First-principles data

[DFT (PBEsol)] nickel silicide (NiSi2) in P-3m1, No. 164: enthalpy of formation = -0.23 eV atom⁻¹; vs observed: NiSi2 (Fm-3m): formation enthalpy -94.2 kJ/mol (298 K)
[DFT (PBEsol)] MnLi2O2F in Cc, No. 9, (001) biaxial strain, ε = -2%: maximum local spin moment = 3.595 μB, energy relative to the unstrained structure = 5.625 meV per atom, direction-averaged in-plane stress σ_ip (positive for tension) = -4.734 GPa
[r2SCAN meta-GGA] SrAlSi in P-6m2: minimum optical phonon frequency ω_min at the Γ point (imaginary modes negative) = 120.5 cm-1
[WC] Ti2CSn MAX phase, (0001) biaxial strain, ε = +1.6%: mean atomic volume = 15.0 Å3/atom
[HSEsol] Sn2SeS, ultrathin sheet: calculated band-gap energy = 1.50 eV
[PET-MAD-S 1.6+D3(BJ) (machine-learned potential)] Ag4ClI3 in P3m1, No. 156, uniaxial [11-20] strain of +2%: energy relative to the unstrained structure = 0.535 meV per atom, uniaxial tensile stress (negative in compression) = 0.292 GPa
[GW (G0W0 from PBE)] cubic ZnS: calculated band-gap energy = 3.39 eV; vs observed: band gap 3.8 eV (zincblende, direct)
[r2SCAN meta-GGA] cadmium mercury zinc telluride (Cd2Hg3ZnTe6) in P3m1, No. 156, P3m1 configuration, 20% heteroatomic pairs: a-axis length = 4.595 Å, c lattice constant = 22.51 Å, density ρ = 6.687 g/cm^3, average nearest-neighbor distance = 2.793 Å